Crystal & Symmetry & System & measured & Theory & Remark & ΔH$_f$ [eV atom⁻¹] \\
\hline
dialuminum triselenide & P3m1 & isolated sheet, 1 layer & - & rVV10 & - & -0.75 \\
potassium bismuth disulfide & P$\bar{3}$m1 & - & - & GGA-PBEsol & - & -0.81 \\
InSSc$_2$ & R3m & - & - & GGA-PBEsol & - & -1.24 \\
Au$_2$Sn$_3$ & P6$_3$/mmc & - & - & r²SCAN+rVV10 & doubtful: it includes the strain energy of another functional's geometry & -0.12 \\
AlCoLa & P2$_1$/c & - & - & GGA-PBEsol & - & -0.38 \\
Br$_2$Cs$_2$I$_2$Pt & Pmm2 & - & - & r2SCAN meta-GGA & - & -1.35 \\
TiAg4 & I4/m & - & - & HSE06 hybrid DFT & doubtful: it includes the strain energy of another functional's geometry & 0.11 \\
SrWO4 & P2/c & - & SrWO4 (tetragonal, I41/a): formation enthalpy -1656 kJ/mol & DFT-LDA & - & -2.94 \\